1. Co$_{2}$NiSi$_{6}$ [Immm], under an applied pressure of 10 GPa: PBE calculated energy band gap 0.0 eV
2. Bi4Te3SSe2 [Pm], -1% uniaxial strain along [001]: PBEsol+D3(BJ) calculated energy band gap 0.4 eV
3. WTaS$_{2}$Se$_{2}$ [P3m1], keeping the WReS$_{2}$Se$_{2}$ lattice: LDA calculated energy band gap 0.0 eV
4. CaRh2O4 [Fd-3m], +4.5% uniaxial strain along [111], other dimensions held: HSE06@PBE calculated energy band gap 2.7 eV